First-principles data

r2SCAN+rVV10 gives the etch step *InCl2 + Cl2(g) → *InCl2-Cl + Cl (on 1 P), where Cl is shared with In (Cl2 splitting its Cl-Cl bond; once the site has reacted with 2 Cl2) on clean InP(110) slab (cell area 1.47 nm²) (remark: not checked against measurements; a barrierless path may exist; a higher saddle may lie on the way; a lower path may exist; the reference surface relaxed to a lower form; the saddle covers only a later part of the step; the saddle covers only part of the step) a backward reaction barrier of 0.17 eV.

r2SCAN ΔSCF on r2SCAN+rVV10 geometries gives a Ta atom (bonded to 4 N, and to Mo of the surface) of intact adsorbed Ta(NtBu)(NEt2)3 on adsorbate-free Mo (110) facet (surface coverage 0.65 nm⁻²) (remark: not checked against measurements; less sure for a transition metal in a compound) a core-level Ta 4f7/2 binding-energy shift (relative to Ta bonded to 4 N in gaseous Ta(NtBu)(NEt2)3, after adding the adsorbate-free surface's work function) of -0.81 eV, an initial-state part of the Ta 4f7/2 shift (relative to Ta bonded to 4 N in gaseous Ta(NtBu)(NEt2)3, after adding the adsorbate-free surface's work function) of 1.83 eV and a final-state (screening) part of the Ta 4f7/2 shift (relative to Ta bonded to 4 N in gaseous Ta(NtBu)(NEt2)3, after adding the adsorbate-free surface's work function) of -2.64 eV.

r2SCAN predicts that vacancy-assisted antimony migration in Mo<sub>3</sub>Si in Pm-3n (at a Mo lattice site with a paired Mo vacancy, rich limits bounded by the pure elements or by spontaneously forming vacancies, no competing compounds included) (remark: this method missed its lab check; an upper bound; diffusion in real samples may be far faster) has an E<sub>a</sub> for diffusion, equilibrium c<sub>v</sub>, Mo-rich of 3.60 eV and an E<sub>a</sub> for diffusion, equilibrium c<sub>v</sub>, Si-rich of 3.16 eV.

HISS predicts that Cl occupying the oxygen site in amorphous 4:1:1 In-Ga-Zn oxide (site average) (remark: a learned potential made the glass; not checked against measurements; the sites that gave a value needn't be typical) has a ΔE for filling V_O with ½Cl<sub>2</sub> (q = +2 → +1, E<sub>F</sub> = E<sub>CBM</sub>, negative if favorable) of -1.73 eV.

rev-vdW-DF2 gives adsorbed Ru(CO)<sub>5</sub> on Ru(0001) with preadsorbed O at 5.0 atoms/nm² (A = 1.59 nm²) (remark: a ligand is bound by another atom than usual; an adsorbed state may be short-lived) a nearest-neighbor distance from adsorbate Ru to surface Ru of 2.71 angstrom, a closest C(ads)–Ru(surf) contact of 1.88 angstrom, a closest O(ads)–Ru(surf) contact of 2.21 angstrom, a longest Ru–O bond in the adsorbed species of 2.38 angstrom, a longest C–O bond in the adsorbed species of 1.24 angstrom and a longest Ru–C bond in the adsorbed species of 2.00 angstrom.

B3LYP-D4/C-PCM gives the initial TS of Ge–Si bond oxidation in Ge(OH)F<sub>2</sub>–SiH<sub>3</sub> (SiGe cluster model) by HO<sub>2</sub>⁻ in aqueous solution (3 further explicit waters, etchant at 1 mol/L, multistep oxidation; at this point: Ge-O forms and 2 H transfers) a Ge–Si distance to the leaving group of 2.388 angstrom, an imaginary frequency (absolute value) of 294 cm-1, a forming Ge–O bond distance of 2.785 angstrom and an angle between the incoming and leaving groups at the reaction center of 72 deg.

RPBE on rescaled rev-vdW-DF2 geometries predicts that H in place of one Rh atom in the top plane of the stepped Rh(211) surface (H sits at the side of the vacancy, whose formation is included) (remark: the same calculation in rev-vdW-DF2 missed its lab check on pure metals) has a H-for-Rh substitution energy vs. ½ H<sub>2</sub>(g) and bulk Rh of -0.11 eV and a ΔE<sub>seg</sub> (this site minus the equivalent site at 4.5 Å depth) of -1.85 eV.

HISS predicts that interstitial fluorine near the interface between amorphous HfO<sub>2</sub> and the underlying amorphous InGa<sub>3</sub>Zn<sub>2</sub>O<sub>8</sub> (site in a-InGa<sub>3</sub>Zn<sub>2</sub>O<sub>8</sub> at 5.4 Å from interface no. 1, bound to 1 Ga in the +1 state and to 2 Zn in the -1 state, Fermi energy at the a-InGa<sub>3</sub>Zn<sub>2</sub>O<sub>8</sub> valence band edge, vs. F<sub>2</sub> molecules) (remark: one site in one model; includes a wider rearrangement of the stack; the defect moves or rebonds away from this site; not checked against measurements) has a defect formation energy E<sub>f</sub> for q = +1 of -3.85 eV.

RPBE on r2SCAN geometries gives one impact of a neutral 25 eV Ar atom on Si(100)-(2×1), with one H on each dimer atom, after adding 2.5 HCl per nm² (at normal incidence, lateral offsets 0.89 Å from H (0.8 Å down from the top) and 0.40 Å from Si (2.1 Å down from the top), surface at 0 K) (remark: not checked against measurements; a longer run might end differently; one trajectory, not a mean) a permanent energy change of the relaxed substrate and any sputtered or scattered species at rest, referenced to the unbombarded substrate and free projectile of 3.13 eV.

HSE06 on r2SCAN geometries gives a Zn atom (bonded to 5 O; 3.08 Å from the defect) at an O vacancy holding one H (charge -1; as H on metal; the missing O was bonded to 4 In; nearest metals In at 2.0 Å, In at 2.2 Å, In at 2.3 Å, In at 2.6 Å and Zn at 3.5 Å) in a-InZnO (In:Zn = 2:1) (remark: such values missed their lab check; a learned potential made the glass; it may ionize in a larger cell; metals trap two of the electrons, and in HSE06 such forms are almost never as stable as charge +1) a C_Q(⁶⁷Zn) of 23.0 MHz.

PBEsol gives amorphous Ru36W24N40 (melt-quenched) (remark: a learned potential made the glass) a typical distance from each W atom to its closest W neighbor of 2.91 angstrom, a typical W-to-nearest-Ru distance of 2.63 angstrom, a typical W-to-nearest-N distance of 1.98 angstrom, a typical distance from each Ru atom to its closest Ru neighbor of 2.59 angstrom, a typical Ru-to-nearest-N distance of 2.00 angstrom and a typical distance from each N atom to its closest N neighbor of 2.63 angstrom.

DD-RSH-CAM predicts that gold in an interstitial position (Au<sub>i</sub>) in tetragonal BaTiO<sub>3</sub> in P4mm (remark: the perfect host is probably unstable at 0 K; this charge state isn't settled) has a nearest-neighbor Au-O distance (charge state +3) of 1.96 angstrom and a nearest-neighbor Au-O distance (charge state +1) of 1.95 angstrom.

LAK on r2SCAN geometries predicts that an O atom (bonded to 2 In, 1 Ga and 1 Zn; 3.37 Å from the defect) at an O vacancy (charge +2; the missing O was bonded to 2 Ga; nearest metals Ga at 1.6 Å, Ga at 2.7 Å, Zn at 2.8 Å, Ga at 3.1 Å and In at 3.5 Å) in amorphous phase of In-Ga-Zn-O with 1:3:2 cation stoichiometry (remark: such values missed their lab check; a learned potential made the glass; includes a lasting rearrangement of the glass) has an electric quadrupole coupling constant C_Q of the O-17 nucleus of -3.61 MHz.

harmonic transition-state theory on rev-vdW-DF2 predicts that the reaction Ti(CH3)Cl3* → TiCl3* + CH3* on Al-terminated γ-TiAl(110) precovered with 17.5 Al per nm² (A = 1.37 nm²) (remark: this method missed its lab check on clean surfaces' barriers; the path may rise further; only an estimate, as no saddle converged; may be too fast, as any rise to the separated fragments isn't counted) has a log10 of the forward rate coefficient in s⁻¹ at 200 °C of 11.5, a log10 of the forward rate coefficient in s⁻¹ at 300 °C of 11.7, a log10 of the forward rate coefficient in s⁻¹ at 400 °C of 11.8 and a log10 γ at 300 °C, γ = reaction probability per gas-surface collision of -0.6.

r2SCAN gives interstitial H near the interfaces of the ZrO<sub>2</sub>/SiO<sub>2</sub> stack on Si(001) (0.7 Å into the amorphous SiO2 from interface 1, the upper (001) face of Si against SiO2, bonded to 2 Si at charge +1, bonded to 1 Zr at charge -1, Fermi level at the VBM of Si, against H2 molecules) (remark: one site in one model; its depth differs with its charge; not checked against measurements) a defect formation energy E<sub>f</sub> for q = +1 of 0.72 eV and a defect formation energy E<sub>f</sub> for q = -1 of 0.48 eV.

PBEsol gives a single Co adatom on Pd-substituted Al(111) (Pd in 1/4 of the top layer) (remark: not checked against measurements; the adatom is metastable, as it's lower once it enters or rearranges the surface; functionals disagree on its spin; the added element's arrangement is assumed) an E<sub>a</sub> (exchange mechanism, adatom with surface atom) of 0.563 eV.

r2SCAN+rVV10 predicts that a bilayer of MoSSe (S-Mo-Se from the bottom) on MoSSe (Se-Mo-S from the bottom) sliding from AbA BcB to AbA CaC stacking (at +4% biaxial strain, sites lettered from the bottom, anions in capitals) (remark: not checked against measurements) has a FK-model line energy of a shear stacking boundary of 0.851 eV/nm, a tensile domain-wall energy per unit length in the FK model of 1.389 eV/nm and a tensile soliton width (Frenkel-Kontorova model) of 5.62 nm.

HSE06 on r2SCAN+rVV10 geometries gives zinc blende Al<sub>0.75</sub>Sc<sub>0.25</sub>N co-doped with 8.33% Ca and 8.33% Ti on the cation sites (0 GPa, Al<sub>28</sub>Sc<sub>12</sub>Ti<sub>4</sub>Ca<sub>4</sub>N<sub>48</sub> quasirandom supercell, single configuration) (remark: not checked against measurements) a total energy difference with respect to the wurtzite phase of 127.5 meV per formula unit.

r2SCAN gives an O atom (bonded to 1 In and 3 Zn; 3.10 Å from the defect) at an O vacancy (charge 0; the missing O was bonded to 3 Zn; nearest metals Zn at 1.5 Å, Zn at 1.7 Å, Zn at 1.7 Å, Zn at 2.9 Å and Zn at 3.2 Å) in amorphous In-Zn oxide (In:Zn = 1:2) (remark: such values missed their lab check; a learned potential made the glass; the sign means little, as η is near 1) an electric quadrupole coupling constant C_Q of the O-17 nucleus of 2.06 MHz and a quadrupolar asymmetry of 0.99.

RPBE//r2SCAN+rVV10 gives the reaction La(C2H5)3* → La vacancy + La(C2H5)3(g) at a top La atom (originally bonded to 8 Cl) on LaCl3(10-10) (1.96 nm² cell) (remark: not checked against measurements) an energy to desorb the etch product of 1.03 eV.

G0W0@ωB97X-D3(BJ)//ωB97X-D3(BJ) predicts that gaseous (CF3)2CO (name: hexafluoroacetone) (remark: not checked against measurements) has an E<sub>B</sub> of occupied level 16 (numbered from the HOMO, degenerate levels grouped) of 39.2 eV.

r2SCAN ΔSCF on r2SCAN+rVV10 geometries gives a Cl atom (in Cl3Si; bonded to Si, and to Ti of the surface; Cl-Si 2.18 Å, Cl-surface Ti 2.66 Å) of the adsorbed product of the step Si2Cl6 → SiCl3* + SiCl3* (SiCl3 = trichlorosilyl) on bare TiO<sub>2</sub> rutile (110) surface (surface coverage 0.87 nm⁻²) (remark: its lab check passed, but had no case like this; the product may have lower forms) a Cl 2p3/2 binding energy (referenced to the vacuum level of the adsorbate-free surface, calibrated to one measured line) of 204.71 eV.

HISS gives an O vacancy with added 2 H near the interface of SiO2 on Si(001) (model 3) (5.6 Å into the amorphous SiO2 from interface 1) (remark: one site in one model; one charge is only metastable; the passivant doesn't stay bonded at the defect; includes a wider rearrangement of the stack; its rebonding leaves an atom further out short of a bond; the defect moves or rebonds away from this site; the same calculation in HSE06 missed its lab check) a thermodynamic transition level ε(+4/0) relative to the Si valence band maximum of -1.28 eV.

optB88-vdW//rev-vdW-DF2 predicts that the dissociation Si<sub>2</sub>H<sub>6</sub>* → SiH<sub>3</sub>SiH<sub>2</sub>* + H* on the mixed Ru/Si-terminated RuSi(110) surface (CsCl structure) precovered with 6.2 CO per nm² (A = 0.97 nm²) (remark: the same calculation in rev-vdW-DF2 missed its lab check on clean surfaces' barriers; an adsorbate has partly split; an adsorbed state may be short-lived; it may split as it lands; the saddle has no imaginary mode on a rigid slab; the top lies below the separated reactants or products) has an activation energy from the adsorbed reactant of -0.03 eV.

PW6B95-D3(BJ)//ωB97X-D3(BJ) predicts that an intermediate of the gas-phase ligand exchange Cu(iPr-amd) + Al(N(CH3)2)3 → Cu(N(CH3)2) + Al(N(CH3)2)2(iPr-amd) (singlet, with both the old and the new bonds; iPr-amd: N,N'-diisopropylacetamidinate) (remark: not checked against measurements) has an enthalpy relative to the separated reactants at 298 K of -251.5 kJ mol⁻¹.

r2SCAN+rVV10 gives the short-circuited Ru(0001)/Pca2_1-HfO<sub>2</sub>(111)/Ru(0001) heterostructure (6 cation planes thick, hcp Ru strained to fit the film, abrupt single-domain model, polarization counted from cubic fluorite, with 1/2 F added for each outermost cation at its top interface, polarized toward the top interface) (remark: not checked against measurements) an internal electric field along the film normal (positive along the polarization) of 0.5 MV/cm.

G0W0@ωB97X-D3(BJ)//ωB97X-D3(BJ) predicts that gaseous RhOBr (name: bromooxorhodium) (remark: not checked against measurements) has an E<sub>B</sub> of occupied level 19 (numbered from the HOMO, degenerate levels grouped) of 30.3 eV.

HSE06 gives an O atom (bonded to 1 Si at 1.62 Å and 1 Hf at 1.95 Å with an angle of 144°; 4.9 Å from the defect's centre; 2.0 Å into the amorphous SiO2 from the SiO2/HfO2 interface nearest the channel's upper face) at an O vacancy (charge 0; 0.6 Å into the amorphous SiO2 from the SiO2/HfO2 interface nearest the channel's upper face) in a stack of HfO2/SiO2 on Si(110) (remark: one small model of the interface) a q<sub>IAO</sub>(O) in the ground state of -0.83 e.

ωB97M-V/SMD//B3LYP-D4 predicts that the aqueous-phase reaction Sc(OH)F(H<sub>2</sub>O)-NHSc(OH)<sub>2</sub>(H<sub>2</sub>O) + H<sub>2</sub>O<sub>2</sub> breaking the Sc-N bond but not the O-O bond of H<sub>2</sub>O<sub>2</sub> (cluster model of ScN) (pathway with the entering group first bound to the metal, at 1 M etchant with 3 more explicit waters) (remark: this method missed its lab check; includes the metal's uptake of water; the metal may hold too few waters; forms with a further bridge, which can be much lower, were left out) has a Gibbs free energy of the reactant complex relative to the separated reactants at 25 °C of -75.1 kJ mol⁻¹, a ΔG<sub>TS1</sub> referenced to the separate reactants (Sc–O bond making and H transfer, T = 25 °C) of -44.6 kJ mol⁻¹, a relative Gibbs energy ΔG of the intermediate (bond uncleaved, incoming non-water group bound to the metal, 25 °C, separated reactants as zero) of -94.7 kJ mol⁻¹, a ΔG<sub>TS2</sub> (Sc-N breaking + H transfer, T = 25 °C, relative to the free reactants) of -41.3 kJ mol⁻¹ and a Gibbs free energy of the product complex relative to the separated reactants at 25 °C of -152.0 kJ mol⁻¹.

DD-r2SCAN predicts that nitrogen in an interstitial position (N<sub>i</sub>) in monoclinic ZrO<sub>2</sub> in P2<sub>1</sub>/c (total spin moment of 0 μB in the +5 charge state and 1 μB in the +4 charge state, with a metastable structure in the +5 charge state) (remark: a lower electronic state was found; one charge is never the lowest (negative U); an unsure charge correction; such values missed their lab check) has a relaxation energy in charge state +5, from the equilibrium geometry of charge state +4 of 1.66 eV, a HR factor, q = +5, starting at the q = +4 geometry of 31, a ħΩ (charge +5, +5/+4 configuration coordinate) of 49 meV, a relaxation energy in charge state +4, from the equilibrium geometry of charge state +5 of 1.61 eV, a HR factor, q = +4, starting at the q = +5 geometry of 30 and a ħΩ (charge +4, +5/+4 configuration coordinate) of 50 meV.

r2SCAN+rVV10 predicts that wz-Al<sub>0.75</sub>Sc<sub>0.25</sub>N with Si and compensating vacancies on 6.25% and 2.08% of the cation lattice sites, respectively ((0001) film, ε<sub>xx</sub> = ε<sub>yy</sub> = 0%, single SQS cell (Al<sub>32</sub>Sc<sub>12</sub>Si<sub>3</sub>N<sub>48</sub>), lowest unconstrained switching pathway found, 48 f.u. switched) has an average volume per cation in the transition-state structure of 22.33 Å^3, an axial ratio c/a at the transition state of 1.556 and a calculated E<sub>g</sub> (at the transition state) of 3.09 eV.

HSE06 gives an isolated Ni adatom on 2% biaxially compressed free-standing monolayer 2H-MoS<sub>2</sub> an equilibrium charge state at midgap of 0.00 e, a highest thermodynamically stable charge state of 1 e and a most negative thermodynamically stable charge of 0.00 e.